Computed values

| formula | space group | theory | heat of formation [eV per atom] |
|---|---|---|---|
| yttrium manganese tungsten oxide (YMnW2O8) | Pc, #7 | r2SCAN+U | -2.59 |